At the r2SCAN+rVV10 level, the band of the rock of CH2 bonded to two C (the lower in wavenumber of 2 such; one mode per cell) at the reacting site after the step Ru(chd)(CO)3 → Ru(chd)(CO)2* + CO (chd = 1,3-cyclohexadiene) on α-cristobalite SiO2(101) slab bearing 4.9 single silanols (≡Si-OH) per square nanometer of surface (1.6 nm² cell) (remark: not checked against measurements; the product may have lower forms) shows an integrated IR absorption intensity per cell, polarised along the surface normal of 1.1 km/mol.